Crystal & System & Functional & Remark & log₁₀(kr / s⁻¹) at 125 °C & log₁₀(kr / s⁻¹) at 400 °C \\
\hline
structural model 3 of the Si(001)/SiO₂ interface & Si dangling bond (backed by three Si, a centre of the Pb family) near the interface, 0.9 Å into the Si from interface 1, total charge +1, reaction: Si-F → bare Si + F in a nearby bond & HSE06 + transition-state theory with a kT/h prefactor & one path at one site in one model; more than one step, with one saddle converged; not checked against measurements & -7.8 & 0.9 \\